BiCaPd6 in No. 65, Cmmm order by hybrid DFT (HSE06) (remark: doubtful: it includes the strain energy of another functional's geometry) → energy relative to the ordered P4/mmm structure -16.38 meV/atom
Ba2SrSb2 in P-3m1 by hybrid DFT (HSE06) → computed direct gap Eg,dir 1.097 eV, direction-averaged hole mass mh (harmonic mean) 0.306 m₀
Fe5Al3 in Im-3m, +1% biaxial strain in the (001) plane by DFT-LDA → cell volume per atom 10.9 A^3/atom
Fe5Sn7 in No. 107 by DFT (PBEsol) → density of states within about 0.4 eV of the Fermi energy 0.760 states/eV per atom, spin polarization near the Fermi level -45.77 %, maximum spin magnetic moment on a single atom 1.741 μB
stannite copper cadmium germanium selenide in No. 121, +1.2% uniaxial strain along [110] by hybrid DFT (HSE06) → computed bandgap energy 0.83 eV; vs observed: unstrained Cu2CdGeSe4 (stannite, I-42m): band gap 1.29 eV (300 K, indirect)
F6MnZn in No. 149 by DFT (PBEsol) → bulk modulus K 70 GPa
IrNi5TaTi in No. 25, -1.5% biaxial strain in the (010) plane by SCAN (remark: doubtful: the average over energy may be far from the value at the Fermi level itself, and can even change the other way) → density of states within about 0.2 eV of the Fermi energy 0.279 states/eV per atom
Fe5Ir in P4/mmm by DFT (PBEsol) → magnetic moment per atom 1.94 μB/atom
PuB12 (plutonium dodecaboride) in No. 225, +1% uniaxial strain along [001] by MACE-MPA-0 (machine-learned potential) → cell volume per atom 8.1 A^3/atom
AlFe2Mn in No. 123, on the lattice of MnFe2Ga by DFT (r2SCAN) → magnetic moment per atom 2.01 μB/atom; vs observed: unstrained AlFe2Mn (L2_1, Fm-3m): saturation moment per atom 0.395 μB
CdHg3Te4 in No. 121 by DFT (r2SCAN) → cell volume per atom 35.4 A^3/atom
CoRu4V5 in No. 123, -2.25% biaxial strain in the (001) plane by SCAN+rVV10 → density of states within about 0.2 eV of the Fermi energy 0.933 states/eV per atom, spin polarization near the Fermi level 60.60 %, maximum spin magnetic moment on a single atom 1.551 μB
CuPt2Zn in No. 47 by DFT (r2SCAN) → longitudinal sound velocity vl (polycrystalline) 4.280 km/s, polycrystalline transverse sound velocity 2.009 km/s, Debye temperature (elastic) 280.1 K
TiAl3-type InPd3, -1.5% uniaxial strain along [100] by DFT-LDA → density of states within about 0.2 eV of the Fermi energy 0.477 states/eV per atom, Fermi velocity averaged over the Fermi surface 5.591 10⁵ m/s
36H-SiC in P3m1, +4.5% uniaxial strain along [0001], other dimensions held by hybrid DFT (HSE06) → average nearest-neighbor distance 1.896 Å, minimum first-shell distance around Si 1.896 Å, longest center-to-vertex distance in the Si coordination polyhedron 1.961 Å
Ba2MgAs2 in Cmc21 by PET-OMat-S (machine-learned potential) (remark: without LO-TO splitting) → ω_max(Γ) 238 cm^-1